Calculated properties

ScRhSb₂ (space group P3̄m1, No. 164) | r²SCAN | shear modulus: 48.7 GPa | E: 126 GPa | Poisson coefficient: 0.30 | mass density: 7.32 g/cm³ | B: 104 GPa | A^U: 0.52
CoPt₅P (space group P4/mmm, No. 123) | r²SCAN | shear modulus: 82.9 GPa | E: 223 GPa | Poisson coefficient: 0.34 | mass density: 17 g/cm³ | B: 236 GPa | A^U: 0.61
KCuPuS3 (space group Cmcm) | r²SCAN | shear modulus: 18.2 GPa | E: 46.6 GPa | Poisson coefficient: 0.28 | mass density: 5.16 g/cm³ | B: 31.3 GPa | A^U: 3.7
V3Cr2Mn (space group P4/mmm) | r²SCAN | shear modulus: 65.8 GPa | E: 166 GPa | Poisson coefficient: 0.26 | mass density: 6.78 g/cm³ | B: 115 GPa | A^U: 0.78